DFT results

At the B2GP-PLYP-D3(BJ)//ωB97X-D3(BJ) level, the ion-pair process e⁻ + WOCl4(OH2) → [WOCl4]⁻ + [H2O]⁺ + e⁻ (gas phase) (remark: not checked against measurements) shows a reaction threshold energy from thermochemistry at 0 K of 9.59 eV.
According to RPBE//rev-vdW-DF2, the reaction W(OH)* + H* → W* + H2O* on W(110) (remark: this method puts whole depositions too far uphill) has a ΔE_r (each adsorbed species calculated separately) of 1.56 eV.
According to ωB97X-D3(BJ), gaseous Si(SiH3)3 (name: tris(silyl)silicon) has a Si-Si distance (center to ligand) of 2.310 Å and a Si-Si-Si angle (at the central atom) of 115 degrees.
At the r2SCAN-D4/SMD//B3LYP-D4 level, the reaction in water of the OH⁻ anion with the silicon nitride model compound Si(NH2)2(OH)-NHSiH3 to break the Si–N bond (1 M etchant, 3 more waters treated explicitly, associative channel) (remark: this method missed its lab check) shows a reactant-complex free energy at 25 °C, referenced to the free reactants of -7.9 kJ/mol, a first transition-state free energy referenced to the reactants at infinite separation (silicon–oxygen bond formation, 25 °C) of 49.2 kJ/mol, a relative Gibbs energy of intermediate 1 (adduct, 25 °C, separated reactants = 0) of 19.8 kJ/mol, a Gibbs free energy change from the isolated reactants to the second transition state (hydrogen transfer) at 25 °C of 44.3 kJ/mol, a relative free energy at 25 °C of the adduct formed as the second intermediate, with the sum of the isolated reactants set to zero of 50.1 kJ/mol and a relative Gibbs energy of the post-reaction complex (25 °C, separated reactants as zero) of -29.6 kJ/mol.
According to detailed balance with unit sticking on optB88-vdW//rev-vdW-DF2, Al(acac)(CH3)2 adsorbed on Co(0001) (acac: acetylacetonate) (remark: the same calculation in rev-vdW-DF2 missed its lab check on binding energies) has a log10(k_d/s⁻¹) for desorption at 200 °C of 6.5, a log10(k_d/s⁻¹) for desorption at 300 °C of 8.9 and a log10(k_d/s⁻¹) for desorption at 400 °C of 10.6.
At the transition-state theory on rev-vdW-DF2//r2SCAN+rVV10 level, the reaction SbH3(g) → SbH2* + H* (dissociative adsorption) at two bonded surface atoms (bare Si and bare Si) on Si(110) surface with all other surface sites capped by H (surface supercell of 1.25 nm²) (remark: r2SCAN+rVV10 missed its lab check on barriers) shows a log rate (base 10, s⁻¹ per free site) with the gas at 1 Torr as the initial state, at 400 °C of 3.9, a log rate (base 10, s⁻¹ per free site) with the gas at 1 Torr as the initial state, at 600 °C of 3.5, a log rate (base 10, s⁻¹ per free site) with the gas at 1 Torr as the initial state, at 800 °C of 3.2, a log rate (base 10, s⁻¹ per free site) with the gas at 1 Torr as the initial state, at 1000 °C of 3.1, a log10(k/s⁻¹) from the adsorbed state at 400 °C of 11.2 and a log10(k/s⁻¹) from the adsorbed state at 600 °C of 11.4.
At the RPBE//rev-vdW-DF2 level, the reaction cyclo[CCH(O)CHCH2CHCH]* + O* → cyclo[CCH(O)CHCHCHCH]* + OH* on Ir(211) (remark: not checked against measurements) shows a ΔE_r (each adsorbed species calculated separately) of -0.20 eV.
At the RPBE//rev-vdW-DF2 level, adsorbed SiClF3 on Si-terminated Mo5Si3(110) (remark: the same calculation in rev-vdW-DF2 missed its lab check) shows an E_ads (negative if bound) of 0.13 eV and a formation energy relative to HF(g), SiH4(g), HCl(g) and H2(g) of -4.03 eV.
At the harmonic transition-state theory on optB88-vdW//rev-vdW-DF2 level, the dissociation of adsorbed HCOOH into adsorbed COOH and H on Cl-precovered Rh(111) (6.0 Cl atoms per nm²) (A = 1.01 nm²) (remark: the same calculation in rev-vdW-DF2 missed its lab check on clean surfaces' barriers) shows a log10(k_1/s⁻¹), forward step, T = 200 °C of 6.7, a log10(k_1/s⁻¹), forward step, T = 300 °C of 7.6, a log10(k_1/s⁻¹), forward step, T = 400 °C of 8.3 and a log₁₀(k_−1/s⁻¹), reverse step, per site with θ = 1 for each reacting adsorbate, T = 300 °C of 5.7.
At the transition-state theory on r2SCAN+rVV10 level, the reaction PH3 → PH2* + H* (with the H going to the surface's O) on amorphous Al2O3 with 7.2×10¹⁴ OH/cm² (A = 1.11 nm², P = 10 Pa) (remark: this method missed its lab check on sticking probabilities; includes a surface proton's move; one patch of a glass that a learned potential made; other bonds change too; the product can fall back, so it assumes a further step that takes 1 s; the slab has a lower form) shows a log10 of the site-normalized net reaction rate in s⁻¹ at 150 °C, with competing channels neglected of -14.0, a log10 of the site-normalized net reaction rate in s⁻¹ at 250 °C, with competing channels neglected of -13.4, a log10 of the site-normalized net reaction rate in s⁻¹ at 350 °C, with competing channels neglected of -13.0 and a log10 of the site-normalized net reaction rate in s⁻¹ at 450 °C, with competing channels neglected of -12.6.
According to ωB97M-V//ωB97X-D3(BJ), the gas-phase dissociative ionization e⁻ + GeMe2Br2 → GeMe2Br + Br⁺ + 2 e⁻ (remark: not checked against measurements) has a reaction threshold energy from thermochemistry at 0 K of 15.27 eV.
According to HSE06-D3(BJ)//r2SCAN+rVV10 with a CCSD(T) cluster correction, the etch step (*O)3Si(OH) + H3PO4(g) → (*O)2Si(OH)(OPO(OH)2) + *OH (H3PO4 breaking the Si-O back bond) on α-cristobalite SiO2 cut along the (101) plane and hydroxylated to 4.9 Q³ Si–OH groups per nm² (in-plane cell area of 1.63 nm²) (remark: r2SCAN+rVV10 missed its lab check on barriers) has an activation energy E_a with respect to the adsorbed reactant state of 1.37 eV, a transition-state energy relative to the separated reactants of 0.04 eV, an E_a,rev of 0.12 eV and an effective activation energy E_a,eff (greatest rise from any state to any later state) of 1.37 eV.
According to LAK on r2SCAN geometries, an O atom (bonded to 1 In, 1 Ga and 1 Zn; 3.07 Å from the defect) at an O vacancy (charge +2; the missing O was bonded to 3 In and 1 Zn; nearest metals In at 2.2 Å, In at 2.4 Å, Zn at 2.5 Å, In at 2.5 Å and Zn at 3.1 Å) in amorphous InGaZnO4 (remark: such values missed their lab check; a learned potential made the glass) has a C_Q (e²qQ/h) of ¹⁷O of -5.34 MHz.
At the LDA level, the 12-formula-unit anatase TiO2 cell containing 2 Lu_Ti and 1 oxygen vacancy (V_O) (lowest-energy configuration found, relaxed to zero stress, space group P1, parent anatase axes with a ≤ b, single domain at 0 K and constant strain) (remark: the same calculation in r2SCAN+rVV10 missed its lab check) shows a dielectric constant along a between fields of ±1 MV/cm of 42.3, an induced dipole moment per unit volume along a at 1 MV/cm (stiffer bias polarity) of 3.50 μC cm⁻², an energy-storage density W at E = 1 MV/cm (E ∥ a, stiffer sense) of 1.72 J/cm³, a P_ind at 1 MV/cm along the more polarizable of +a and −a of 3.82 μC cm⁻² and an energy storage density at 1 MV/cm along the a axis, in the softer sense of 1.92 J/cm³.
At the ωB97M-V//ωB97X-D3(BJ) level, gaseous WF2Cl (name: chlorodifluorotungsten) shows a proportion of W 5d character in the vertically ionised molecular orbital of 81 %, a proportion of F 2p character in the vertically ionised molecular orbital of 16 % and a √⟨r²⟩ of the orbital emptied upon vertical ionization of 1.2 angstrom.
According to detailed balance with unit sticking on r2SCAN+rVV10//rev-vdW-DF2, Si2H6* on Mo(111) (remark: the same calculation in rev-vdW-DF2 missed its lab check on binding energies; some starts fell apart, so it may be short-lived) has a log10(k_d/s⁻¹) for desorption at 200 °C of -7.7, a log10(k_d/s⁻¹) for desorption at 300 °C of -3.4 and a log10(k_d/s⁻¹) for desorption at 400 °C of -0.4.